Relaxed structures from a DFT study of interstitial H near the interface of SiO2 on Si(110)

They can include metastable forms and reference structures, such as a clean host or a free molecule. Learned potentials proposed many of the starting structures, and made any amorphous part.

A periodic cell (H7O73Si152, charge -1), relaxed in r2SCAN:
232
Lattice="10.8886 0 0 0 11.5491 0 -0.1241 0.8352 31.0585" pbc="T T T"
Si 1.533 4.1 0.53
Si 1.512 0.319 0.614
Si 7.935 2.158 0.632
Si 7.967 6.085 0.637
Si 2.877 6.049 0.68
Si 1.447 7.9 0.66
Si 2.734 9.87 0.703
Si 6.635 0.209 0.833
Si 2.915 2.203 0.769
Si 6.681 4.134 0.848
Si 8.079 9.927 0.802
Si 6.693 8.038 0.853
Si 9.512 2.2 2.435
Si 0.039 4.117 2.43
Si 9.527 6.042 2.446
Si 0.023 0.298 2.493
Si 0.004 7.96 2.541
Si 9.549 9.909 2.618
Si 4.08 6.043 2.698
Si 4 9.885 2.693
Si 5.356 0.249 2.764
Si 4.061 2.208 2.79
Si 5.41 4.12 2.783
Si 5.392 7.996 2.773
Si 1.301 0.282 4.51
Si 8.194 2.196 4.452
Si 1.295 4.127 4.472
Si 8.198 6.043 4.456
Si 1.304 7.965 4.526
Si 6.825 0.271 4.577
Si 2.645 2.206 4.619
Si 6.844 4.121 4.599
Si 2.662 6.045 4.556
Si 6.837 7.971 4.598
Si 2.644 9.897 4.58
Si 8.191 9.9 4.556
Si 9.507 2.196 6.421
Si 10.859 4.126 6.426
Si 9.504 6.051 6.428
Si -0.024 0.275 6.463
Si 5.432 0.276 6.481
Si 4.064 2.203 6.497
Si 5.441 4.123 6.491
Si 4.065 6.043 6.46
Si -0.024 7.968 6.47
Si 5.433 7.971 6.491
Si 4.061 9.898 6.472
Si 9.514 9.898 6.492
Si 1.351 0.272 8.391
Si 6.779 0.273 8.406
Si 2.71 2.2 8.415
Si 8.143 2.197 8.355
Si 1.345 4.124 8.358
Si 6.783 4.123 8.415
Si 2.714 6.046 8.388
Si 8.139 6.052 8.361
Si 1.353 7.971 8.39
Si 6.776 7.974 8.422
Si 2.716 9.896 8.411
Si 8.14 9.897 8.404
Si 4.062 2.195 10.34
Si 9.51 2.193 10.278
Si -0.022 4.125 10.282
Si 5.424 4.122 10.337
Si 4.067 6.05 10.318
Si 9.508 6.053 10.28
Si -0.009 7.973 10.32
Si 9.515 9.895 10.316
Si -0.013 11.819 10.322
Si 5.425 11.819 10.332
Si 5.428 7.977 10.354
Si 4.06 9.896 10.352
Si 2.686 2.191 12.248
Si 8.151 2.19 12.204
Si 1.339 4.126 12.211
Si 6.796 4.123 12.247
Si 2.699 6.053 12.231
Si 8.154 6.053 12.21
Si 8.17 9.896 12.246
Si 6.794 11.808 12.245
Si 1.341 7.981 12.263
Si 6.793 7.984 12.282
Si 2.712 9.899 12.293
Si 1.333 11.81 12.271
Si 4.073 2.174 14.145
Si 9.531 2.183 14.107
Si -0.012 4.114 14.137
Si 4.086 6.072 14.131
Si 9.525 6.054 14.119
Si 5.405 4.114 14.152
Si -0.003 7.976 14.208
Si 5.414 8.001 14.206
Si 9.514 9.891 14.184
Si 0.001 11.814 14.229
Si 5.415 11.806 14.155
Si 4.019 9.901 14.267
Si 8.176 2.202 16.006
Si 1.484 4.102 15.967
Si 8.083 6.05 15.967
Si 2.725 6.074 16.03
Si 8.06 9.892 16.041
Si 2.784 2.148 16.098
Si 6.776 4.103 16.056
Si 6.762 11.841 16.076
Si 1.353 8.006 16.152
Si 6.706 7.964 16.179
Si 1.364 11.809 16.182
Si 2.772 9.897 16.304
Si 0.171 4.214 17.848
Si 9.512 5.967 17.787
Si 9.598 2.37 17.888
Si 9.423 9.958 17.922
Si 4.161 2.153 18.029
Si 5.448 4.112 18.019
Si 4.052 5.997 17.96
Si 10.714 7.981 17.978
Si 5.472 11.736 18.054
Si 10.76 11.869 18.057
Si 5.315 7.946 18.152
Si 4.036 9.947 18.538
O 8.573 2.798 19.114
O 8.602 5.548 19.111
H 3.233 2.187 19.204
O 2.534 10.284 19.244
O 0.976 4.373 19.301
O 3.095 5.958 19.306
O 6.549 11.722 19.318
O 6.367 4.178 19.402
O 8.591 10.044 19.352
O 6.173 7.631 19.567
O 0.468 11.739 19.599
Si 7.956 4.18 19.694
H 4.66 9.933 19.924
Si 1.899 5.365 20.2
Si 0.186 7.907 20.286
Si 7.502 10.821 20.254
Si 1.453 10.693 20.361
O 1.053 6.614 20.791
H 9.716 7.756 20.841
O 0.747 9.32 20.885
Si 6.174 8.164 21.083
O 6.78 9.665 21.134
O 8.31 4.159 21.25
O 8.161 11.856 21.318
O 2.496 4.535 21.449
O 1.877 11.436 21.737
O 4.699 8.171 21.778
O 7.037 7.18 22.079
O 3.063 2.093 22.324
O 4.952 3.944 22.331
Si 3.35 3.679 22.488
Si 8.742 4.593 22.72
Si 7.728 0.806 22.789
O 6.639 1.995 22.762
O 9.231 6.141 22.842
Si 2.072 0.965 22.919
O 9.966 3.687 23.235
Si 8.136 7.261 23.276
Si 6.095 3.391 23.353
Si 4.504 8.306 23.374
O 0.713 1.667 23.458
O 8.466 8.854 23.452
O 9.038 1.244 23.608
O 7.372 4.363 23.58
O 7.025 11.146 23.571
O 3.274 9.274 23.728
H 0.437 9.613 23.868
Si 10.213 2.274 23.98
O 2.945 4.031 24.031
O 4.15 6.842 23.994
O 5.868 8.885 24.046
Si 7.266 9.694 24.191
O 2.707 11.752 24.206
O 0.853 9.871 24.694
Si 2.431 10.234 24.72
O 5.352 3.241 24.799
O 7.826 6.843 24.836
Si 3.909 3.776 25.316
Si 3.622 6.674 25.518
O 10.14 2.535 25.587
O 2.02 6.926 25.608
O 7.636 9.919 25.752
O 10.287 7.135 25.912
O 9.053 4.872 26.126
O 4.022 5.207 26.078
Si 8.81 6.472 26.07
O 3.271 2.664 26.287
O 2.897 10.03 26.264
H 6.696 12.245 26.279
O 4.369 7.821 26.369
Si 9.47 3.44 26.747
Si 0.818 7.045 26.679
Si 6.798 10.872 26.773
Si 4.085 9.262 27.049
O 5.34 10.243 26.957
O 8.142 2.787 27.42
O 8.134 7.037 27.425
O 1.377 1.308 27.573
Si 2.657 2.277 27.716
O 0.898 5.773 27.662
O 1.044 8.309 27.651
O 10.485 3.6 28.003
O 7.497 10.858 28.233
O 9.877 12.019 28.352
O 2.191 3.632 28.48
O 9.711 9.414 28.495
O 3.744 1.48 28.62
Si 0.814 4.477 28.592
O 3.861 8.897 28.617
O 7.385 4.949 28.716
Si 0.555 12.117 28.747
Si 7.459 3.35 28.777
Si 7.419 6.549 28.779
Si 0.39 9.172 28.829
O 5.935 2.837 28.856
O 5.908 7.135 28.862
O 1.135 10.611 28.911
Si 8.951 10.791 28.883
Si 4.761 7.994 29.623
Si 4.808 2.052 29.693
O 8.309 2.907 30.098
O 0.581 4.874 30.146
O 8.297 6.986 30.085
O 0.686 1.327 30.176
O 0.512 8.494 30.291
O 3.764 6.997 30.426
O 5.53 0.886 30.549
O 8.868 10.87 30.492
O 5.518 8.995 30.64
H 3.548 10.709 30.617
O 4.01 3.032 30.703
H 5.596 5.028 30.776

A periodic cell (H7O73Si152, charge +1), relaxed in r2SCAN:
232
Lattice="10.8886 0 0 0 11.5491 0 -0.1241 0.8352 31.0585" pbc="T T T"
Si 1.539 4.092 0.544
Si 1.514 0.321 0.598
Si 7.929 2.171 0.64
Si 7.968 6.089 0.614
Si 2.873 6.051 0.675
Si 1.448 7.905 0.666
Si 2.735 9.874 0.702
Si 2.919 2.2 0.783
Si 6.673 4.146 0.841
Si 6.703 8.046 0.842
Si 8.085 9.939 0.796
Si 6.64 0.216 0.853
Si 9.506 2.211 2.439
Si 0.032 4.126 2.438
Si 9.519 6.049 2.439
Si 0.015 0.306 2.479
Si -0.004 7.965 2.543
Si 9.546 9.917 2.618
Si 4.071 6.053 2.699
Si 3.997 9.891 2.693
Si 5.349 0.256 2.777
Si 4.059 2.214 2.804
Si 5.4 4.132 2.778
Si 5.39 8.003 2.763
Si 1.288 0.293 4.499
Si 8.179 2.208 4.453
Si 1.282 4.14 4.482
Si 8.184 6.053 4.452
Si 1.29 7.975 4.528
Si 6.815 0.282 4.589
Si 2.629 2.217 4.624
Si 6.83 4.134 4.596
Si 2.648 6.057 4.559
Si 6.823 7.981 4.597
Si 2.629 9.907 4.574
Si 8.176 9.91 4.554
Si 10.842 0.288 6.45
Si 9.488 2.211 6.422
Si 10.838 4.141 6.436
Si 9.484 6.064 6.429
Si 5.409 0.291 6.485
Si 4.04 2.218 6.505
Si 5.416 4.137 6.484
Si 4.042 6.058 6.468
Si 5.411 7.984 6.488
Si 10.841 7.982 6.468
Si 4.042 9.912 6.467
Si 9.493 9.911 6.493
Si 1.322 0.289 8.379
Si 6.751 0.293 8.413
Si 2.678 2.218 8.423
Si 8.114 2.216 8.351
Si 1.315 4.142 8.377
Si 6.755 4.14 8.404
Si 2.682 6.063 8.397
Si 8.11 6.067 8.36
Si 1.323 7.988 8.389
Si 6.748 7.988 8.423
Si 2.686 9.913 8.398
Si 8.108 9.915 8.403
Si 5.386 0.295 10.336
Si 10.833 0.291 10.302
Si 9.475 2.217 10.276
Si 5.39 4.144 10.321
Si 10.829 4.148 10.304
Si 4.029 6.066 10.334
Si 9.47 6.073 10.287
Si 10.835 7.993 10.311
Si 4.032 9.915 10.334
Si 9.47 9.915 10.322
Si 4.026 2.222 10.354
Si 5.391 7.991 10.354
Si 8.108 2.216 12.199
Si 6.757 4.151 12.228
Si 8.115 6.078 12.22
Si 1.296 7.994 12.247
Si 2.654 9.915 12.247
Si 1.303 11.841 12.234
Si 2.643 2.231 12.267
Si 1.281 4.153 12.254
Si 2.654 6.069 12.253
Si 6.742 7.995 12.291
Si 8.113 9.919 12.256
Si 6.742 11.844 12.258
Si 9.486 2.198 14.103
Si 5.376 4.153 14.133
Si 3.998 2.248 14.194
Si 10.805 4.147 14.192
Si 4.002 6.071 14.189
Si 9.462 6.096 14.151
Si -0.041 7.996 14.192
Si 5.35 8.008 14.217
Si 3.996 9.927 14.181
Si 9.479 9.917 14.179
Si -0.037 11.841 14.171
Si 5.328 11.857 14.153
Si 8.062 2.146 15.95
Si 6.776 4.136 16.009
Si 8.042 6.123 16.022
Si 8.04 9.937 16.046
Si 1.256 4.107 16.147
Si 2.651 6.023 16.137
Si 1.329 8.009 16.125
Si 2.679 9.921 16.138
Si 6.652 11.817 16.077
Si 1.356 11.88 16.09
Si 2.739 2.249 16.197
Si 6.646 8.029 16.189
Si 9.248 1.923 17.943
Si 9.408 6.42 17.875
Si 9.391 10.091 17.932
Si 5.587 4.139 18.002
Si 4.071 5.965 18.034
Si 10.794 8.228 17.981
Si 0.023 11.865 18.011
Si 4.175 2.24 18.122
Si -0.012 4.653 18.076
Si 5.381 11.765 18.082
Si 5.258 7.959 18.166
Si 3.912 9.956 18.162
O 9.579 3.577 18.492
H 8.615 6.302 19.138
O 8.151 1.931 19.212
O 6.822 4.225 19.161
H 3.302 2.32 19.331
O 8.527 10.156 19.332
O 0.927 4.6 19.404
O 3.222 5.884 19.44
O 6.262 11.537 19.447
O 0.868 11.749 19.41
O 2.988 10.194 19.52
Si 8.19 3.516 19.592
O 6.079 7.665 19.583
Si 1.943 5.488 20.325
Si 0.258 8.059 20.296
Si 7.406 10.792 20.306
Si 1.711 10.736 20.373
O 1.176 6.818 20.81
H 9.789 7.899 20.84
O 0.838 9.464 20.838
O 8.75 4.032 20.977
Si 6.107 8.118 21.134
O 6.748 9.597 21.166
O 8.069 11.823 21.353
O 2.392 4.624 21.592
O 2.026 11.513 21.726
O 4.621 8.187 21.786
O 6.962 7.098 22.072
O 4.895 3.967 22.274
O 3.009 2.17 22.391
Si 8.851 4.546 22.531
Si 3.306 3.741 22.567
O 9.227 6.122 22.631
O 6.515 1.937 22.726
Si 7.645 0.784 22.826
Si 2.07 0.993 22.967
O 10.009 3.699 23.24
O 7.394 4.324 23.199
Si 8.123 7.177 23.222
Si 6.069 3.398 23.252
O 0.647 1.604 23.429
Si 4.442 8.308 23.398
O 8.42 8.772 23.427
O 8.942 1.327 23.587
O 7.014 11.1 23.615
O 3.231 9.292 23.764
Si 10.185 2.264 23.986
O 4.095 6.838 23.999
O 5.84 8.843 24.026
O 2.984 4.079 24.119
Si 7.246 9.626 24.2
O 2.704 11.791 24.253
O 0.807 10.084 24.595
H 0.378 9.231 24.683
O 5.444 3.367 24.754
O 7.885 6.693 24.763
Si 2.404 10.275 24.758
Si 3.999 3.817 25.367
O 10.134 2.493 25.588
Si 3.631 6.685 25.553
O 2.025 6.906 25.661
O 7.621 9.826 25.76
O 10.304 7.123 25.894
O 9.105 4.83 26.143
O 4.089 5.243 26.133
Si 8.835 6.418 26.056
H 6.775 12.204 26.209
O 3.413 2.663 26.319
O 4.387 7.861 26.346
O 2.876 10.031 26.29
Si 0.811 7.005 26.723
Si 9.484 3.39 26.773
Si 6.819 10.85 26.757
O 5.332 10.285 26.942
Si 4.092 9.286 27.058
O 8.14 2.765 27.431
O 8.122 7.01 27.378
O 1.423 1.301 27.538
Si 2.707 2.267 27.714
O 0.846 5.736 27.691
O 1.023 8.29 27.663
O 10.508 3.525 28.019
O 7.514 10.865 28.215
O 9.905 12.024 28.328
O 2.217 3.628 28.453
O 9.71 9.425 28.5
O 3.752 1.457 28.65
Si 0.818 4.426 28.612
O 3.87 8.899 28.615
O 7.383 4.941 28.695
Si 0.587 12.119 28.717
Si 7.455 3.344 28.784
Si 7.417 6.541 28.754
O 5.91 7.137 28.842
Si 0.387 9.176 28.839
O 5.932 2.831 28.866
O 1.15 10.607 28.89
Si 8.964 10.813 28.878
Si 4.769 7.992 29.621
Si 4.814 2.045 29.715
O 0.722 1.334 30.144
O 8.308 2.916 30.107
O 8.297 6.981 30.059
O 0.588 4.824 30.161
O 0.504 8.506 30.302
O 3.768 7.001 30.426
O 8.869 10.911 30.484
O 5.536 0.883 30.572
O 5.527 8.997 30.63
H 3.556 10.705 30.621
O 4.014 3.032 30.718
H 5.589 5.031 30.768

A periodic cell (H7O73Si152, net moment 1 μB), relaxed in r2SCAN:
232
Lattice="10.8886 0 0 0 11.5491 0 -0.1241 0.8352 31.0585" pbc="T T T"
Si 1.542 4.08 0.546
Si 1.534 0.322 0.602
Si 7.95 2.169 0.635
Si 7.98 6.091 0.639
Si 2.875 6.038 0.688
Si 1.458 7.902 0.657
Si 2.749 9.871 0.702
Si 6.651 0.221 0.848
Si 2.937 2.2 0.789
Si 6.692 4.142 0.848
Si 6.71 8.047 0.849
Si 8.095 9.942 0.797
Si 9.519 2.205 2.441
Si 0.041 4.12 2.439
Si 0.03 0.303 2.479
Si 9.535 6.048 2.452
Si 0.013 7.965 2.54
Si 9.558 9.915 2.618
Si 4.08 6.05 2.706
Si 4.009 9.891 2.696
Si 5.366 0.254 2.775
Si 4.076 2.212 2.807
Si 5.415 4.13 2.781
Si 5.4 8.002 2.769
Si 1.302 0.29 4.502
Si 8.193 2.202 4.456
Si 1.296 4.135 4.482
Si 8.198 6.051 4.46
Si 1.306 7.973 4.529
Si 6.829 0.276 4.591
Si 2.644 2.213 4.627
Si 6.845 4.13 4.599
Si 2.662 6.053 4.565
Si 6.836 7.978 4.601
Si 2.645 9.905 4.579
Si 8.192 9.905 4.557
Si 9.503 2.204 6.426
Si 10.852 4.134 6.435
Si 9.5 6.059 6.433
Si 5.423 0.283 6.489
Si 10.857 0.281 6.453
Si 4.057 2.212 6.509
Si 5.431 4.13 6.487
Si 4.057 6.052 6.47
Si 5.424 7.977 6.492
Si 10.857 7.976 6.469
Si 4.056 9.906 6.475
Si 9.508 9.905 6.497
Si 1.336 0.279 8.383
Si 6.766 0.282 8.415
Si 2.693 2.207 8.424
Si 8.13 2.205 8.356
Si 1.329 4.131 8.373
Si 6.771 4.13 8.406
Si 2.696 6.054 8.393
Si 8.126 6.057 8.361
Si 1.338 7.982 8.39
Si 6.764 7.98 8.423
Si 2.701 9.905 8.404
Si 8.125 9.905 8.404
Si 5.399 0.281 10.333
Si 10.844 0.276 10.299
Si 9.489 2.202 10.281
Si 5.401 4.125 10.317
Si 10.838 4.13 10.293
Si 4.05 6.054 10.321
Si 9.488 6.062 10.285
Si -0.04 7.982 10.314
Si 5.401 7.981 10.348
Si 4.046 9.907 10.341
Si 9.484 9.906 10.323
Si 4.04 2.205 10.355
Si 8.128 2.192 12.207
Si 1.298 4.133 12.232
Si 6.77 4.125 12.222
Si 2.67 6.045 12.228
Si 8.121 6.061 12.206
Si 1.314 7.976 12.246
Si 1.304 11.822 12.236
Si 2.655 2.201 12.263
Si 6.754 7.986 12.278
Si 2.668 9.905 12.257
Si 8.126 9.903 12.252
Si 6.752 11.83 12.256
Si 9.505 2.173 14.117
Si 5.378 4.099 14.117
Si 4.036 6.038 14.14
Si 9.479 6.071 14.123
Si 3.994 2.208 14.2
Si 10.81 4.122 14.152
Si -0.037 7.975 14.176
Si 5.336 7.991 14.179
Si 4.001 9.912 14.207
Si 9.482 9.886 14.183
Si -0.032 11.806 14.184
Si 5.359 11.836 14.173
Si 7.968 6.095 15.922
Si 8.185 2.155 16.04
Si 6.774 4.08 15.993
Si 8.041 9.869 16.048
Si 1.283 4.173 16.078
Si 2.689 6.04 16.064
Si 1.324 7.975 16.116
Si 1.342 11.836 16.115
Si 6.743 11.826 16.066
Si 2.714 2.233 16.194
Si 6.59 8.003 16.161
Si 2.693 9.901 16.178
Si 9.048 6.388 17.92
Si 9.389 9.825 17.942
Si 9.598 1.978 17.95
Si 5.561 4.146 17.975
Si 4.02 5.941 17.994
Si 10.775 7.901 17.98
Si -0.015 11.595 18.01
Si 5.462 11.782 18.029
Si 4.188 2.22 18.093
Si 0.048 3.877 18.054
Si 5.226 7.925 18.177
Si 3.985 9.972 18.185
O 9.419 4.769 18.526
H 8.107 6.802 18.984
O 6.761 4.306 19.155
H 3.337 2.256 19.323
O 8.626 2.389 19.265
O 3.053 5.795 19.323
O 6.476 11.672 19.33
O 0.945 4.185 19.378
O 8.529 9.974 19.352
O 0.837 11.469 19.414
Si 8.268 3.931 19.539
O 6.022 7.649 19.618
O 3.145 10.249 19.593
Si 1.864 5.228 20.237
Si 0.281 7.858 20.285
Si 7.455 10.78 20.25
Si 1.768 10.574 20.394
O 0.97 6.461 20.769
O 1.105 9.155 20.795
H 9.824 7.909 20.881
O 8.678 4.409 20.991
Si 6.076 8.169 21.141
O 6.639 9.682 21.114
O 8.161 11.788 21.298
O 2.434 4.442 21.507
O 4.6 8.211 21.814
O 1.912 11.4 21.765
O 6.976 7.198 22.101
O 4.935 3.925 22.237
O 3.11 2.027 22.364
Si 3.358 3.615 22.511
O 6.667 2.018 22.632
Si 8.844 4.683 22.572
Si 7.73 0.809 22.748
O 9.251 6.24 22.796
Si 2.071 0.934 22.951
Si 6.127 3.419 23.223
O 9.987 3.728 23.167
O 7.397 4.42 23.264
Si 8.102 7.286 23.286
O 0.714 1.695 23.402
Si 4.422 8.333 23.42
O 9.038 1.292 23.535
O 8.387 8.883 23.46
O 7 11.194 23.568
O 3.16 9.248 23.79
Si 10.216 2.309 23.931
O 4.132 6.847 24.013
O 5.79 8.953 24.047
O 3.012 3.992 24.053
Si 7.201 9.739 24.204
O 2.658 11.749 24.271
O 5.47 3.317 24.713
O 0.763 10.059 24.685
O 7.83 6.82 24.831
H 0.325 9.209 24.767
Si 2.365 10.242 24.796
Si 4.018 3.77 25.313
O 10.13 2.558 25.532
Si 3.641 6.663 25.551
O 2.033 6.889 25.662
O 7.58 9.956 25.758
O 10.307 7.147 25.892
O 9.077 4.875 26.12
O 4.087 5.199 26.08
Si 8.824 6.471 26.072
H 6.604 0.714 26.285
O 3.437 2.632 26.289
O 2.89 10.01 26.312
O 4.386 7.825 26.377
Si 9.482 3.432 26.735
Si 0.816 7.02 26.719
Si 6.763 10.906 26.806
O 5.332 10.235 27.046
Si 4.082 9.246 27.097
O 8.152 2.788 27.41
O 8.156 7.047 27.422
O 1.438 1.308 27.529
O 1.024 8.318 27.642
Si 2.725 2.273 27.69
O 0.843 5.773 27.713
O 10.518 3.553 27.973
O 7.525 10.936 28.227
O 9.924 12.053 28.336
O 2.231 3.649 28.4
O 9.716 9.456 28.49
O 3.769 1.476 28.638
Si 0.829 4.435 28.594
O 3.836 8.842 28.645
O 7.415 4.951 28.692
Si 0.608 12.136 28.718
Si 7.475 3.352 28.776
Si 7.437 6.55 28.781
Si 0.391 9.194 28.83
O 5.949 2.846 28.859
O 5.922 7.127 28.859
O 1.162 10.62 28.886
Si 8.977 10.846 28.881
Si 4.772 7.965 29.645
Si 4.827 2.063 29.709
O 0.755 1.351 30.14
O 8.325 2.915 30.096
O 8.314 6.986 30.084
O 0.605 4.796 30.152
O 0.514 8.513 30.287
O 3.794 6.96 30.454
O 8.888 10.921 30.488
O 5.547 0.899 30.564
O 5.531 8.988 30.636
H 3.568 10.708 30.62
O 4.019 3.048 30.706
H 5.62 5.03 30.766

A periodic cell (H7O73Si152, charge +1), relaxed in HSE06:
232
Lattice="10.8886 0 0 0 11.5491 0 -0.1241 0.8352 31.0585" pbc="T T T"
Si 1.526 0.322 0.63
Si 1.534 4.082 0.556
Si 7.935 2.177 0.659
Si 2.864 6.044 0.697
Si 7.963 6.094 0.654
Si 1.447 7.906 0.679
Si 2.737 9.871 0.734
Si 2.926 2.203 0.809
Si 8.071 9.947 0.81
Si 6.635 0.23 0.868
Si 6.678 4.147 0.871
Si 6.693 8.049 0.867
Si 0.027 4.123 2.448
Si 0.015 0.305 2.497
Si 9.507 2.208 2.459
Si 9.521 6.049 2.464
Si -0.006 7.967 2.555
Si 9.544 9.917 2.626
Si 4.067 6.051 2.717
Si 3.997 9.893 2.721
Si 5.35 0.257 2.795
Si 4.067 2.216 2.825
Si 5.402 4.135 2.801
Si 5.383 8.003 2.786
Si 1.288 0.291 4.513
Si 8.18 2.206 4.467
Si 1.282 4.138 4.488
Si 8.186 6.053 4.468
Si 1.291 7.975 4.538
Si 6.819 0.279 4.601
Si 2.628 2.216 4.635
Si 6.834 4.133 4.612
Si 2.645 6.056 4.57
Si 6.825 7.979 4.609
Si 2.628 9.907 4.595
Si 8.179 9.908 4.563
Si 9.491 2.207 6.431
Si 10.839 4.138 6.438
Si 9.489 6.062 6.437
Si 5.411 0.288 6.491
Si 10.844 0.286 6.458
Si 4.044 2.215 6.511
Si 5.417 4.135 6.491
Si 4.045 6.055 6.47
Si 5.412 7.981 6.495
Si 10.844 7.98 6.475
Si 4.045 9.909 6.48
Si 9.497 9.908 6.499
Si 1.327 0.285 8.381
Si 6.756 0.288 8.414
Si 2.682 2.213 8.424
Si 8.117 2.212 8.356
Si 1.32 4.137 8.371
Si 6.76 4.136 8.406
Si 2.686 6.059 8.393
Si 8.113 6.064 8.36
Si 1.328 7.985 8.391
Si 6.753 7.985 8.422
Si 2.689 9.91 8.407
Si 8.111 9.91 8.403
Si 5.392 0.29 10.332
Si 10.837 0.285 10.297
Si 9.479 2.209 10.278
Si 5.396 4.135 10.317
Si 10.832 4.14 10.292
Si 4.04 6.061 10.318
Si 9.478 6.069 10.279
Si 5.396 7.989 10.348
Si 10.842 7.99 10.311
Si 4.038 9.912 10.339
Si 9.475 9.911 10.319
Si 4.031 2.214 10.35
Si 8.118 2.205 12.202
Si 1.294 4.146 12.228
Si 6.767 4.136 12.217
Si 2.664 6.06 12.226
Si 8.117 6.072 12.202
Si 1.314 7.991 12.239
Si 8.12 9.917 12.249
Si 1.299 11.831 12.228
Si 2.643 2.215 12.257
Si 6.753 7.996 12.275
Si 2.663 9.92 12.254
Si 6.745 11.839 12.252
Si 9.502 2.189 14.104
Si 5.378 4.116 14.11
Si 4.034 6.058 14.135
Si 9.475 6.09 14.117
Si 3.987 2.226 14.187
Si 10.811 4.14 14.15
Si -0.031 7.992 14.174
Si 5.341 8.01 14.177
Si 4.001 9.928 14.196
Si 9.48 9.9 14.173
Si -0.03 11.824 14.17
Si 5.36 11.856 14.165
Si 7.968 6.119 15.911
Si 8.188 2.174 16.027
Si 6.784 4.098 15.977
Si 8.039 9.888 16.041
Si 1.291 4.196 16.072
Si 2.694 6.062 16.062
Si 1.326 7.989 16.112
Si 6.749 11.846 16.054
Si 1.349 11.856 16.099
Si 2.71 2.258 16.184
Si 6.592 8.025 16.16
Si 2.689 9.918 16.169
Si 9.605 2.006 17.938
Si 9.047 6.407 17.91
Si 9.386 9.852 17.937
Si 5.576 4.162 17.958
Si 4.031 5.956 17.99
Si 10.768 7.93 17.974
Si -0.01 11.62 17.997
Si 5.467 11.8 18.019
Si 4.196 2.238 18.077
Si 0.057 3.904 18.059
Si 5.226 7.946 18.184
Si 3.981 9.994 18.177
O 9.43 4.791 18.511
H 8.101 6.82 18.969
O 6.776 4.321 19.125
O 8.636 2.413 19.243
H 3.354 2.277 19.308
O 3.072 5.788 19.312
O 8.542 10.024 19.343
O 6.47 11.68 19.316
O 0.956 4.212 19.37
O 0.837 11.497 19.392
Si 8.276 3.95 19.531
O 6.016 7.665 19.617
O 3.141 10.292 19.571
Si 1.881 5.245 20.237
Si 7.453 10.804 20.249
Si 0.294 7.88 20.278
Si 1.767 10.609 20.381
O 0.999 6.492 20.742
O 1.112 9.184 20.759
H 9.839 7.918 20.876
O 8.677 4.42 20.98
Si 6.084 8.18 21.147
O 6.648 9.69 21.088
O 8.136 11.82 21.296
O 2.438 4.466 21.508
O 1.891 11.426 21.75
O 4.613 8.22 21.819
O 6.991 7.212 22.093
O 4.92 3.912 22.24
O 3.067 2.045 22.348
Si 3.343 3.623 22.517
Si 8.826 4.683 22.569
O 6.648 2.014 22.664
Si 7.713 0.81 22.762
O 9.242 6.236 22.789
Si 2.044 0.949 22.95
Si 6.109 3.421 23.233
O 9.955 3.716 23.162
O 7.374 4.427 23.24
Si 8.105 7.287 23.293
O 0.686 1.697 23.408
Si 4.43 8.342 23.427
O 9.021 1.283 23.547
O 8.396 8.881 23.464
O 6.992 11.177 23.555
O 3.189 9.284 23.785
Si 10.191 2.308 23.941
O 4.105 6.866 24.016
O 5.81 8.932 24.047
O 3 3.994 24.056
Si 7.209 9.733 24.208
O 2.648 11.765 24.258
O 5.455 3.335 24.722
O 0.78 10.057 24.669
O 7.841 6.82 24.835
H 0.346 9.213 24.785
Si 2.376 10.258 24.792
Si 4.003 3.782 25.321
O 10.103 2.568 25.538
Si 3.623 6.678 25.556
O 2.018 6.902 25.68
O 7.588 9.966 25.754
O 10.298 7.144 25.925
O 9.058 4.879 26.136
O 4.071 5.214 26.074
Si 8.816 6.473 26.091
H 6.612 0.722 26.28
O 3.419 2.65 26.297
O 2.9 10.025 26.307
O 4.375 7.835 26.378
Si 9.471 3.441 26.749
Si 0.809 7.029 26.745
Si 6.77 10.914 26.801
O 5.339 10.242 27.033
Si 4.089 9.258 27.094
O 8.153 2.8 27.443
O 8.134 7.044 27.435
O 1.44 1.313 27.565
Si 2.722 2.285 27.704
O 0.853 5.79 27.743
O 1.013 8.328 27.665
O 10.522 3.573 27.971
O 7.531 10.941 28.22
O 2.227 3.657 28.413
O 9.926 12.054 28.37
O 9.713 9.463 28.522
O 3.777 1.5 28.644
Si 0.83 4.445 28.606
O 3.85 8.86 28.645
O 7.406 4.958 28.724
Si 0.609 12.136 28.747
Si 7.476 3.364 28.807
Si 7.424 6.555 28.798
O 5.954 2.856 28.899
O 5.911 7.128 28.881
Si 0.387 9.201 28.855
O 1.16 10.622 28.915
Si 8.97 10.851 28.896
Si 4.821 2.076 29.729
Si 4.763 7.974 29.653
O 8.321 2.933 30.131
O 8.294 6.991 30.106
O 0.753 1.342 30.174
O 0.605 4.792 30.167
O 0.511 8.524 30.312
O 3.772 6.982 30.463
O 8.848 10.924 30.5
O 5.528 0.911 30.592
O 4.004 3.049 30.728
O 5.517 8.984 30.658
H 3.564 10.706 30.659
H 5.597 5.032 30.798
